Simulation summary

Q: What does HSE06 give for thortveitite-type Mg2As2O7 (space group C2/m) (-1% uniaxial strain along [010])?
A: The effective mass of electrons is 0.41 m_0.

Q: What does optB88-vdW give for Pd5Cu3 (space group P4/mmm)?
A: The heat of formation is -0.08 eV/atom.